{"compound": "GeSiO4", "space_group": "Cmmm", "method": "r2SCAN", "cell parameter a [Å]": 6.047, "unit-cell edge length b [Å]": 6.112, "cell parameter along the c axis [Å]": 2.776, "theoretical density [g/cm^3]": 5.332, "⟨dNN⟩ [Å]": 1.804, "minimum interatomic distance [Å]": 1.794}
{"compound": "H6 Mg2 Os1(111) slab", "space_group": "Fm-3m", "system": "11.5-Å-thick slab", "method": "PBEsol", "computed Eg^dir [eV]": 3.224}
{"compound": "As1 Ga2 In1 P2", "space_group": "Imm2", "method": "PBEsol", "average electron effective mass [m₀]": 0.06}
{"compound": "Ag2 Cu1 Sn1(100) slab", "space_group": "Pmn21", "system": "6.9-Å-thick slab", "method": "PBE", "WF [eV]": 4.32}
{"compound": "Al1 O3 Y1(11-20) slab", "space_group": "R-3c", "system": "7.9-Å-thick slab", "method": "WC", "IP [eV]": 6.38}
{"compound": "Ba5P4", "space_group": "Pnma", "system": "(001) surface, 8.4 Å film", "method": "PBEsol", "IP [eV]": 2.20}
{"compound": "As4 La1 Sr2 Ta1(100) slab", "space_group": "C2/m", "system": "21.4-Å-thick slab", "method": "PBE", "computed electronic band gap [eV]": 0.00}
{"compound": "Ti3Co", "space_group": "Pm-3m", "method": "MEAM (force field)", "highest Γ-point phonon frequency of the simulation cell [cm^-1]": 282.9}
{"compound": "Ga3NPAs", "space_group": "P3m1", "system": "(11-20) surface, 3.7 Å film", "method": "SevenNet-l3i5 (machine-learned potential)", "surface energy σ [J m⁻²]": 0.24}
{"compound": "Ge2 H1 Si2", "system": "2D sheet", "method": "PBEsol", "IP [eV]": 4.35}
{"compound": "β-brass (CuZn)", "space_group": "Pm-3m", "system": "(110) facet, 8.2-Å-thick slab", "method": "PBEsol", "surface energy σ [J m⁻²]": 1.34}
{"compound": "Sc2Pb", "space_group": "P63/mmc", "system": "(10-10) surface, 13.3 Å film", "method": "PBE", "⟨dNN⟩ [Å]": 3.010, "distance between the top and bottom atomic planes of the slab [Å]": 11.94, "minimum interatomic distance [Å]": 2.958}
{"compound": "Au3 Cu1 Sn4", "space_group": "C2/m", "method": "PET-OMAD-S (machine-learned potential)", "incompressibility [GPa]": 85}
{"compound": "C1 Hf1(11-20) slab", "space_group": "P63mc", "system": "5.7-Å-thick slab", "method": "LDA", "conduction band minimum below the vacuum level [eV]": 3.36}
{"compound": "Mo3 N4 W1", "space_group": "P-3m1", "system": "neutral N_i, 32-atom simulation cell, with respect to the elemental phases", "method": "r2SCAN", "remark": "doubtful", "E_f [eV]": 2.89}
{"compound": "Li2 O5 Si2", "space_group": "P2", "method": "PBE", "cell parameter a [Å]": 5.878, "unit-cell edge length b [Å]": 4.843, "cell parameter along the c axis [Å]": 7.949}